First-principles data

With CCSD(T)//ωB97X-D3(BJ), we obtain for the gas-phase ion-pair formation e⁻ + CF2ClCF2Cl → CF2ClCF2⁺ + Cl⁻ + e⁻ (parent molecule: 1,2-dichlorotetrafluoroethane) (remark: not checked against measurements) a thermochemical threshold energy at 0 K of 9.02 eV.

With rev-vdW-DF2, we obtain for a single N dopant replacing a host atom 4.0 Å under the Rh(110) surface (N relaxes off the site) a height of N above the clean surface's top atoms of -2.47 Å, a displacement of N from the lattice site of 2.03 Å, a distance from N to the nearest Rh of 1.96 Å, a Bader charge of N of -0.77 e and a largest displacement of a host atom of 0.15 Å.

With HSE06, we obtain for an interstitial Fe atom in quartz (silica) in No. 154 (net spin 4 μB at charge +2 and 3 μB at charge +1) (remark: such values missed their lab check) a relaxation energy (charge +2, from the geometry of charge +1) of 1.03 eV and a relaxation energy (charge +1, from the geometry of charge +2) of 1.23 eV.

With r2SCAN, we obtain for an O atom (bonded to 2 Ga and 1 Zn; 3.53 Å from the defect) at an O vacancy (charge +2; the missing O was bonded to 2 In and 2 Zn; nearest metals Zn at 2.2 Å, Zn at 2.7 Å, In at 2.9 Å, Ga at 3.1 Å and Ga at 3.1 Å) in amorphous In-Ga-Zn oxide (In:Ga:Zn = 3:1:1) (remark: not checked against measurements; a learned potential made the glass; without the cell's charged background, about 0.2 eV higher per unit of positive charge; with the core hole its sign may differ) an initial-state O 1s binding-energy shift (relative to its element's mean in the defect-free film) of 0.19 eV and an initial-state O 1s binding-energy shift (relative to the same atom without the defect) of 0.03 eV.

With PBE0-D4//rev-vdW-DF2, we obtain for solid Ir(cod)(C5H5) (molecular crystal, space group P21/c, 4 formula units per primitive cell, hypothetical packing copied from the Co analogue) (remark: the same calculation in rev-vdW-DF2 missed its lab check on differences between like compounds) a static sublimation energy (no vibrations) of 97.0 kJ/mol, a sublimation enthalpy at 298 K (estimated as the static energy minus 2RT) of 92.0 kJ/mol and a D4 dispersion part of the static sublimation energy of 105.4 kJ/mol.

With PBE0-D3(BJ)//ωB97X-D3(BJ), we obtain for the gas-phase dissociation InMe(SH) → InMe + SH (remark: not checked against measurements) a bond dissociation energy at 0 K of 1.91 eV.

With r²SCAN+rVV10//PBE0-D3(BJ), we obtain for the gas-phase reaction AlH2(Me-amd) → AlH2 + Me-amd (Me-amd: N,N'-dimethylacetamidinate) (remark: not checked against measurements) a reaction enthalpy at 298 K of 480.1 kJ/mol.

With rev-vdW-DF2, we obtain for the dissociation of adsorbed CH2OH into adsorbed CH2 and OH on the Si-terminated C54 TiSi2(111) surface a C-O distance in the transition state (breaking bond) of 1.84 Å, a magnitude of the transition state's imaginary frequency (rigid slab) of 339 cm-1, a net Bader charge on the adsorbate in the transition state of -0.82 e and a zero-point correction to the forward barrier of -0.08 eV.

Calculations on one Ca atom on free-standing monolayer 1H-WSe2 with one W vacancy with r²SCAN+rVV10 (remark: this method missed its lab check) yield a binding energy (at its deepest site, against the free atom, positive if bound) of 6.26 eV, an energy relative to the free atom (at the transition state for passing through) of -3.77 eV, an energy relative to bulk Ca (at its deepest site) of -4.02 eV, an energy relative to bulk Ca (at the transition state for passing through) of -1.53 eV, an energy relative to an adatom on the pristine sheet (at its deepest site) of -5.29 eV and an energy relative to an adatom on the pristine sheet (at the transition state for passing through) of -2.79 eV.

With RPBE//rev-vdW-DF2, we obtain for the reaction cyclo[CCCHCHCH]* → CCHCHCHC* on Mo/Si-terminated tetragonal MoSi2(110) (remark: not checked against measurements) a reaction energy (each species adsorbed separately) of 0.42 eV.

Calculations on the reaction MoOF4 → MoOF3* + F* at a full inhibitor layer of acetylacetone (enol) (bound by Hacac → C5H7O2* + ½ H2; 3.4 per nm²) on pristine TiN(100) (1.78 nm² cell, gas at 10 Pa) with transition-state theory on rev-vdW-DF2//r²SCAN+rVV10 (remark: not checked against measurements; each molecule is taken to wait as the bound ion; with estimated vibrations) yield a log10 of the reverse rate constant in s⁻¹ (400 °C) of 2.5.

Calculations on tBuCOOH adsorbed on hydroxylated anatase TiO2(001), with 4.7 terminal OH per nm² (coverage 0.78 per nm², intact) with rev-vdW-DF2//r²SCAN+rVV10 (remark: not checked against measurements; the real surface's reconstruction is left out) yield an adsorption energy (negative if bound) of -0.94 eV.

Calculations on an O atom (bonded to 1 In and 2 Zn at 1.87 to 2.02 Å) in amorphous InGaZnO4 of low density (5.24 g/cm³) (defect-free, quenched sample 3) with HSE06 on r²SCAN geometries (remark: such values missed their lab check; a learned potential made the glass) yield a quadrupole coupling C_Q of ¹⁷O of 5.53 MHz.

Calculations on the band of the antisymmetric deformation of CH3 bonded to Si (2 modes per cell) at the reacting site after the step SiH3CH3(g) → SiH2CH3* + H* (at the two atoms of one dimer (bare Si and bare Ge)) on clean Si(001)-(2×1) surface (2.4 nm² cell) with PBEsol (remark: not checked against measurements; the product may have lower forms) yield an infrared intensity (per cell, field normal to the surface) of 7.2 km/mol.

With r2SCAN, we obtain for wurtzite Al0.75Sc0.25N alloyed with La at 8.33% of the cation sites ((0001) film at 0% biaxial strain, one quasi-random Al32Sc12La4N48 cell) (remark: not checked against measurements) a static permittivity perpendicular to c (at fixed strain) of 10.85 and a static permittivity along c (at fixed strain) of 14.78.

Calculations on aqueous [Cr(C2H4NO2)(H2O)4]²⁺ (octahedral, quartet, ligand bound by 1 amine N and 1 carboxyl O; ligand, in any protonation state: glycinate) with B3LYP-D4/C-PCM with 12 explicit outer waters yield a mean bond length from Cr to the ligand's carboxyl O of 1.964 Å, a mean bond length from Cr to the ligand's amine N of 2.072 Å, a mean bond length from Cr to water of 2.001 Å, a number of hydrogen bonds donated to the outer waters of 8 and a number of hydrogen bonds accepted from the outer waters of 1.

With RPBE//rev-vdW-DF2, we obtain for CHC on Al-terminated theta-CuAl2(001) (1.46 nm² cell) (remark: not checked against measurements; the surface itself rearranges) a mean formation energy per adsorbate (2.7 per nm², against CH4(g) and H2(g)) of 3.94 eV, a mean formation energy per adsorbate (6.2 per nm², against CH4(g) and H2(g)) of 4.00 eV and a mean formation energy per adsorbate (10.9 per nm², against CH4(g) and H2(g)) of 4.37 eV.

With ωB97X-D3(BJ), we obtain for the transition state of the gas-phase protolysis WH2Cp2 + CH3OH → WH2(CH3O)Cp + CpH (singlet path) a H-C distance (forming bond) of 1.35 Å and a H-C Mayer bond order (forming bond) of 0.53.

Calculations on the reaction Hf(NMe2)4 → C8H23HfN4* + H* (by C-H scission; Hf(NMe2)4 = tetrakis(dimethylamido)hafnium) at a full inhibitor layer of acetylacetone (enol) (bound by Hacac → C5H7O2* + ½ H2; 3.3 per nm²) on clean Mo(110) (1.54 nm² cell) with r²SCAN+rVV10 yield a reacting C-H distance at the transition state of 1.83 Å, a reacting H-Mo distance at the transition state of 1.98 Å and a reacting C-Mo distance at the transition state of 3.35 Å.

With r²SCAN ΔSCF, we obtain for Sc on Hf's site in HfZrO4 in Pc (polar orthorhombic phase, Hf and Zr in alternate (001) planes, charge -1, atom: Hf with 7 O at 2.05 to 2.26 Å, 3.5 Å from the defect) (remark: such values missed their lab check, which had only other elements; the frozen core may make Hf's shifts 10 to 20% too large) a core-level Hf 4f binding-energy shift (relative to the perfect crystal) of -0.20 eV, an initial-state part of the Hf 4f shift (relative to the perfect crystal) of -0.21 eV and a final-state (screening) part of the Hf 4f shift (relative to the perfect crystal) of 0.01 eV.

With rev-vdW-DF2//r²SCAN+rVV10, we obtain for COS adsorbed on fluorinated monoclinic HfO2(-111), with 18.3 F per nm² (coverage 0.76 per nm², intact) (remark: not checked against measurements; the surface is metastable, as it has a lower form; a bond of the surface opens) an adsorption energy (negative if bound) of -0.29 eV.

Calculations on a native O interstitial paired with an interstitial H atom in monoclinic zirconia (charge -1, atom: O with 3 Zr at 2.09 to 2.14 Å and 3 O at 2.32 to 2.63 Å, 2.3 Å from the defect) with r²SCAN ΔSCF (remark: such values missed their lab check) yield a core-level O 1s binding-energy shift (relative to the same site in the perfect crystal) of -0.66 eV, a core-level O 1s binding-energy shift (relative to the mean over O's sites in the perfect crystal) of -0.89 eV, an initial-state part of the O 1s shift (relative to the same site in the perfect crystal) of -0.57 eV and a final-state (screening) part of the O 1s shift (relative to the same site in the perfect crystal) of -0.09 eV.

With r²SCAN + T-matrix and Boltzmann transport, we obtain for Fe incorporated on the In sublattice in bixbyite indium oxide in No. 206 (S6-symmetric In site, charge +2, 3 unpaired electrons, no free-carrier scattering, 1e20 defects/cm³) (remark: this method missed its lab check on dopants that give free carriers; the defect's scattering is probably a little low; leaves out scattering by the defect's spin or reorientation; the change in the bonds probably reaches beyond the atoms calculated) a reduction of the lattice thermal conductivity at 300 K of 11 % and an added thermal resistivity at 300 K of 8.8 m K/kW.

With PBEsol, we obtain for Ca and Hf co-doped wurtzite Al0.75Sc0.25N (2.08% and 2.08% of cation sites, respectively) (stress-free, one quasi-random Al34Sc12HfCaN48 cell, single domain) (remark: not checked against measurements) an elastic constant C11 of 298 GPa, an elastic constant C12 of 143 GPa, an elastic constant C13 of 127 GPa, an elastic constant C33 of 217 GPa and an elastic constant C44 of 94 GPa.

Calculations on the reaction Si2H5* → SiH(SiH3)* + H* (decomposition of an adsorbed fragment; the group's H moves to a surface Ge atom that is two bonds from its site, and its Si atom bonds to a surface Ge atom that is two bonds from its site) at the two atoms of one dimer (Ge-Si2H5 and Ge-H) on Ge-terminated Si(001)-(2×1), clean apart from the reaction site, with Ge as the top atomic layer (2.36 nm² cell) with r²SCAN+rVV10 (remark: a state with two lone dangling bonds may have a lower, spin-polarized form) yield a zero-point correction to the reaction energy of 0.00 eV.

Calculations on the gas-phase reaction SnMe3(tBu) → SnHMe3 + Me2C=CH2 with ωB97M(2)//PBE0-D3(BJ) (remark: not checked against measurements) yield an activation enthalpy at 298 K (one step) of 338.6 kJ/mol.

Calculations on gaseous SnMe(NMe2)3 (name: tris(dimethylamido)(methyl)tin) with binary-encounter-Bethe (BEB) theory on Hartree-Fock orbitals with an ωB97M-V threshold (remark: not checked against measurements) yield an electron-impact ionization rate coefficient (Maxwellian electrons, kT = 2 eV) of 1e-15 m³/s, an electron-impact ionization rate coefficient (Maxwellian electrons, kT = 3 eV) of 6.6e-15 m³/s, an electron-impact ionization rate coefficient (Maxwellian electrons, kT = 5 eV) of 3.9e-14 m³/s and an electron-impact ionization rate coefficient (Maxwellian electrons, kT = 10 eV) of 2e-13 m³/s.

With r²SCAN+rVV10, we obtain for a surface N atom (bonded to H, N and Al; accepting 2 H bonds from N, donating an H bond to N; level with the adsorbate-free surface's top heavy atom) beside reacted XeF2 (split into Xe (with no bond to the surface), F (with no bond to the surface) and F (on Al)) on AlN(0001) with 0.75 ML NH2 and 0.25 ML NH3 together capping every top Al atom (coverage 1.00 per nm²) (remark: the slab has an unscreened polarization field; other products may be lower) a bond length N-H of 1.01 Å, a bond length N-N of 1.44 Å, a bond length N-Al of 1.85 Å, a shortest hydrogen-bond length from H to its acceptor (accepted from N) of 1.79 Å and a hydrogen-bond length from H to its acceptor (donated to N) of 2.13 Å.

Calculations on the reaction Si-O + H2O → Si-OH + H-O of one molecule with one Si-O bond in non-crystalline SiO2 with 1 mol of OH per 6 mol of Si (simulation cell Si36O75H6) (at one 1.62 Å bond picked as typical, with the attacked Si bonded to 4 O, and the leaving O to 2 Si at an angle of 131° to the bond) with r²SCAN on r²SCAN+rVV10 geometries (remark: the same calculation in r2SCAN+rVV10 missed its lab check on reaction energies; the glass is a bond-switching model) yield a reaction energy (from the free gas and the empty glass, negative if favourable) of 0.63 eV.

Calculations on the gas-phase reaction NbF5(OH2) → NbF5 + H2O with PBE0-D3(BJ) (remark: not checked against measurements) yield a bond dissociation enthalpy at 298 K of 72.1 kJ/mol and a reaction entropy at 298 K and 1 bar of 128 J/(mol K).

With ωB97M-V//ωB97X-D3(BJ), we obtain for the gas-phase dissociation InCl2(dmae)⁺ (rearranged) → InCl(dmae)⁺ + Cl (dmae: 2-dimethylaminoethoxo) (remark: not checked against measurements) a dissociation energy at 0 K of 1.99 eV.

Calculations on the aqueous cleavage of the Ge-H bond of GeH(GeH3)2-H (a cluster model of germanium) by F⁻ (2 further explicit waters, etchant at 1 mol/L, direct path with no adduct) with PBE0-D3(BJ)/SMD//B3LYP-D4 (remark: this method missed its lab check; ωB97M-V's barriers for Ge and SiGe are far above those from measured etch rates) yield a Gibbs energy barrier at 25 °C (largest rise from the reactants or any minimum reached first) of 159.8 kJ/mol and a log10 of the Eyring rate per bond in s⁻¹ (25 °C, 1 mol/L of etchant) of -15.2.